Calculated properties

- NbSnTi₂ in Fm3̄m: HISS electronic density of states near the Fermi level (within about 0.4 eV) 0.579 states/eV per atom